With r2SCAN, we obtain for a Zn atom (bonded to 3 O and 1 H; to 4 O without the defect; 1.78 Å from the defect) at interstitial H (charge -1; as H on metal; nearest metals Zn at 1.7 Å, Zn at 1.8 Å, Zn at 3.5 Å, Ga at 3.6 Å and In at 3.7 Å) in low-density a-InGaZnO4 model with ρ = 5.24 g·cm⁻³ (remark: such values missed their lab check; a learned potential made the glass; usually not the lowest form at this charge; includes a lasting rearrangement of the glass) a ⁶⁷Zn quadrupole coupling C_Q (eQV_zz/h) of 26.6 MHz and an asymmetry ηQ of the quadrupole coupling tensor of 0.42.